Calculations on a sheet of VMoWSe6 with BEEF-vdW yield a maximum atom-resolved spin moment of 0.765 μ_B.
Calculations on the FeCrSi(110) surface [F-43m] (d_slab = 5.6 Å) with DFT (LDA) yield a maximum atom-resolved spin moment of 1.686 μ_B.
Calculations on NiTeO4 [Imma] with HISS (remark: not the ground state) yield a maximum atom-resolved spin moment of 1.764 μ_B.
Calculations on Hf substituting for La in Ba2LaTaO6 [C2/m] (1 in 4) with mTASK yield a maximum atom-resolved spin moment of 0.342 μ_B.
With HSE06+D3(BJ), we obtain for V_{Br}^× in NbOBrI2 [C2] (calculated in a cell of 30 atoms) (remark: doubtful: differences from other cells or methods may come from unequal k-meshes, smearings or other settings) a maximum atom-resolved spin moment of 0.379 μ_B.
With optPBE-vdW, we obtain for a sheet of MnCa2Br6 [C2/m] (2 layers thick) a maximum atom-resolved spin moment of 4.419 μ_B.
With DFT-PBEsol, we obtain for the (11-20) surface of SrNi2F6 [P-31m] (10.4 Å film) a maximum atom-resolved spin moment of 1.673 μ_B.
With PBEsol+SOC, we obtain for MnCN2 [R-3m] a maximum atom-resolved spin moment of 4.298 μ_B and a maximum absolute local orbital moment of 0.001 μ_B.
With HISS, we obtain for the EuRbS2(11-20) surface [R-3m] (d_slab = 8.3 Å) (remark: doubtful: the result may have an error that comes from the set-up or the analysis) a maximum atom-resolved spin moment of 6.111 μ_B.
Calculations on the MnInF3(100) surface [C2/m] (d_slab = 16.2 Å) with DFT (r2SCAN) (remark: not the ground state) yield a maximum atom-resolved spin moment of 4.357 μ_B.
With DFT-PBEsol, we obtain for the CuAgF6(11-20) surface [R-3] (d_slab = 7.9 Å) (remark: doubtful) a maximum atom-resolved spin moment of 0.000 μ_B.
Calculations on VTeSe4 [C2/m] with HSE03 yield a maximum atom-resolved spin moment of 1.711 μ_B.
Calculations on Rb2NaVF6 [Fm-3m] with hybrid DFT (HSE06) yield a maximum atom-resolved spin moment of 1.654 μ_B.
With r²SCAN+D3(BJ), we obtain for a sheet of CdV2Br6 [C2/m] (1-layer) (remark: not the ground state) a maximum atom-resolved spin moment of 2.709 μ_B.
Calculations on F_{O} in CaWO4 (calcium tungstate) [I41/amd] (on 1 of 24 sublattice sites) with hybrid DFT (HSE06) (remark: doubtful: two programs disagree under PBEsol) yield a maximum atom-resolved spin moment of 0.328 μ_B.
With HISS, we obtain for EuHBr [P4/nmm] a maximum atom-resolved spin moment of 6.829 μ_B.